Calculated properties

With r²SCAN+rVV10+SOC, we obtain for BaPd4Bi2 (space group P42/mnm) a density of states within about 0.4 eV of the Fermi energy of 0.538 states/eV per atom.
With hybrid DFT (HSE06), we obtain for CoPtZr2 (space group Pmc21) a formation enthalpy of -0.6 eV/atom.